[DFT (r2SCAN)] TiO2, Mn migration by the interstitial mechanism, anatase, charge +3, unpaired electrons: 4 (remark: this method missed its lab check): migration barrier in all three dimensions = 0.95 eV
[DFT (r2SCAN)] ZrNiAl-type YbPdSn (0001) surface, Yb3Pd termination above Pd2Sn3: electron work function = 2.99 eV